First-principles data

r²SCAN run on L12 Ga3Lu finished: crystallographic density D_x = 8.84 g/cc, ΔE vs. competing phases = -28 meV atom⁻¹, atomisation energy per atom = 3.71 eV per atom, density of states at the Fermi level = 0.41 per eV per atom
optB86b-vdW run on GeSb2Te4 in R3m finished: crystallographic density D_x = 6.30 g/cc; vs measured: GeSb2Te4 (stable, layered, R-3m): density = 6.467 g/cm³ (calculated from lattice parameters)